First-principles data

Calculations on FeCo2Pd (space group P4/mmm) with EAM (force field) yield an atomic volume of 12.4 A^3/atom.